{"formula": "Mg5In", "sg": "#65", "case": "neutral antisite Mg on the In sublattice, 36-atom cell, In-rich growth conditions", "xc": "PBEsol", "defect formation energy [eV]": 0.6}
{"formula": "ordered PtSSe0.5Te0.5", "sg": "#8", "case": "neutral Se-site vacancy (site 1 of 2), supercell size: 36 atoms, reference: pure elements", "xc": "r²SCAN+D3(BJ)", "defect formation energy [eV]": 2.0}
{"formula": "Li2ClBr", "sg": "P-4m2", "case": "neutral Br vacancy, 32-atom cell, from the pure elements", "xc": "HSE06", "remark": "doubtful: it includes the strain energy of another functional's geometry", "defect formation energy [eV]": 4.4}
{"formula": "Ga6P2AsSb3", "sg": "#1", "case": "neutral antisite As on the Ga sublattice (site 5 of 6), supercell size: 24 atoms, reference: pure elements", "xc": "r²SCAN+SOC", "remark": "doubtful: it includes the strain energy of another functional's geometry", "defect formation energy [eV]": 1.9}
{"formula": "Sr5Ga9", "sg": "#12", "case": "neutral Ga-site vacancy (3-fold site), 42-atom cell, Sr-rich growth conditions", "xc": "HSE06", "remark": "doubtful: it includes the strain energy of another functional's geometry", "defect formation energy [eV]": 1.1}
{"formula": "In3Al3P2Sb4", "sg": "P1", "case": "neutral P-on-Al antisite (site 1 of 3), 24-atom cell, from the pure elements", "xc": "PET-MAD-S 1.6+D3(BJ) (machine-learned potential)", "defect formation energy [eV]": 2.3}
{"formula": "Cd4Zn2S5Te", "sg": "#8", "case": "neutral Cd-site vacancy (site 2 of 4), supercell size: 24 atoms, reference: pure elements", "xc": "vdW-DF2", "remark": "doubtful: it includes the strain energy of another functional's geometry", "defect formation energy [eV]": 2.7}
{"formula": "VWMoRu", "sg": "#216", "case": "neutral antisite Mo on the W sublattice, supercell size: 32 atoms, reference: pure elements", "xc": "mBEEF", "remark": "doubtful: it includes the strain energy of another functional's geometry", "defect formation energy [eV]": 0.1}
{"formula": "ordered Mg0.75Zn0.25La", "sg": "#123", "case": "neutral La-site vacancy (14-fold site), supercell size: 32 atoms, reference: pure elements", "xc": "PET-OMat-S (machine-learned potential)", "defect formation energy [eV]": 1.7}
{"formula": "BaCuN", "sg": "#131", "case": "neutral Ba-site vacancy, supercell size: 24 atoms, reference: pure elements", "xc": "r²SCAN+D3(BJ)-ATM+SOC", "defect formation energy [eV]": 4.1}
{"formula": "SrRu2GeAs", "sg": "#107", "case": "neutral As-site vacancy, supercell size: 25 atoms, reference: pure elements", "xc": "PBEsol", "defect formation energy [eV]": 4.7}
{"formula": "Sn2Ge2SeTe3", "sg": "R3m", "case": "neutral Se vacancy, 32-atom cell, from the pure elements", "xc": "LDA", "remark": "doubtful: it includes the strain energy of another functional's geometry", "defect formation energy [eV]": 2.7}